* silicon dangling bond with C_2O back-bonds near the interface of a SiO<sub>2</sub> layer on 3C-SiC(001), 0.8 Å into the 3C-SiC from interface 1, total charge 0, reaction: Si• + H2 → Si-H + H: HISS (remark: one path at one site in one model; may include a change elsewhere in the stack; the products have a lower arrangement; the same calculation in HSE06 missed its lab check) final-state energy relative to the isolated neutral dangling bond and gas-phase H<sub>2</sub> 1.43 eV